DFT results

| Compound | Space group | Case | Method | Remark | Mean size of an atom's magnetic moment [μB] | Largest size of an atom's magnetic moment [μB] |
|---|---|---|---|---|---|---|
| AlNi$_{3}$ | Pm$\bar{3}$m, #221 | chemical (antisite) disorder, chemical long-range order 0.00 (1 ordered, 0 random), spin-polarized from a ferromagnetic start | LDA on PBEsol geometries | any ferromagnetism of this host is weak, and may not be real | 0.01 | 0.23 |
| Al$_{3}$Ru$_{2}$ | I4/mmm, #139 | chemical (antisite) disorder, chemical long-range order 0.00 (1 ordered, 0 random), spin-polarized from a ferromagnetic start | LDA on PBEsol geometries | the lattice partly rebuilt itself on relaxing; a cell changed shape, which a film might not allow; relaxed without spin | 0.00 | 0.00 |